Calculated properties

According to RPBE//r²SCAN+rVV10, the reaction GeH3* → GeH2* + H* (decomposition of an adsorbed fragment; the group's H moves to a surface Ge atom that is three or more bonds from its site) at the two atoms of one dimer (Ge-GeH3 and Ge-H) on otherwise clean Ge(001)-2×1 at ε∥ = −1.5% (A = 2.48 nm² per surface cell) (remark: r2SCAN+rVV10 missed its lab check on barriers; a lower path may exist) has an activation barrier of 1.33 eV and an energy barrier of the reverse step of 0.61 eV.

According to rev-vdW-DF2//r²SCAN+rVV10, the etch step (*N)2(*NH)SiH + HF(g) + HF(g) → (*N)(*NH)SiHF + *NH + HF(g) (HF breaking the Si-N back bond (to *N), with a second HF as the proton's relay) on β-Si<sub>3</sub>N<sub>4</sub>(0001) with 6.0 Si-H and 6.0 NH per 100 Å² (simulation cell of 1.50 nm²) (remark: r2SCAN+rVV10 missed its lab check on barriers) has an E<sub>act</sub> (adsorbed reactants → TS) of 0.83 eV, a ΔE‡ measured from the separated reactants of -0.15 eV and an activation energy of the reverse reaction starting from the adsorbed products of 0.12 eV.

According to rev-vdW-DF2//r²SCAN+rVV10, the etch step (*O)SiF3 + CHF3(g) → *OCHF2 + SiF4(g) (CHF3 breaking the last Si-O back bond; once the site has reacted with 2 HF) on amorphous SiO<sub>2</sub> with a surface F coverage of 4.1 nm⁻² (at the silicon atom originally bound to fluorine at 1.56, 1.57 and 1.57 Å and to oxygen at 1.60 Å, with the 1.60 Å bond being cleaved, 1.45 nm² slab model) (remark: r2SCAN+rVV10 missed its lab check on barriers; a lower path may exist; one patch of a glass that a learned potential made; one site of one small amorphous model; the surface is metastable, as it has a lower form) has an E<sub>act</sub> (adsorbed reactants → TS) of 2.95 eV, a ΔE‡ measured from the separated reactants of 2.68 eV, an activation energy of the reverse reaction starting from the adsorbed products of 2.92 eV and an overall E<sub>a</sub> (max. rise from any state to a later one, incl. desorption) of 2.95 eV.

At the rev-vdW-DF2//r²SCAN+rVV10 level, the ligand transfer F* + TiCl4 → Cl* + TiFCl3, which hands Cl to a top Ga atom (originally bonded to 3 N and 3 F) on GaN(0001) with three F for every four top Ga atoms (surface area of 1.40 nm² per cell) (remark: r2SCAN+rVV10 missed its lab check on barriers; a higher saddle may lie on the way; a lower path may exist; other bonds change too; the polar slab has an unscreened field; the saddle may be that of another motion) shows an E(TS) − E(adsorbed state) of 0.41 eV, an energy of the TS referenced to the separated reactants of -1.61 eV and an activation energy of the reverse reaction, measured from the adsorbed products of 0.08 eV.